Computed values

1. amorphous InGaZnO4 (cooled at 270 K/ps), O atom (bonded to 1 In and 2 Ga; 3.78 Å from the defect) at an O vacancy (charge +2; the missing O was bonded to 1 Ga and 2 Zn; nearest metals Zn at 2.2 Å, Zn at 2.4 Å, Ga at 2.5 Å, Ga at 2.7 Å and Ga at 2.7 Å): HSE06 on r²SCAN geometries (remark: such values missed their lab check; a learned potential made the glass; includes a lasting rearrangement of the glass) electric quadrupole coupling constant C_Q of the O-17 nucleus 4.83 MHz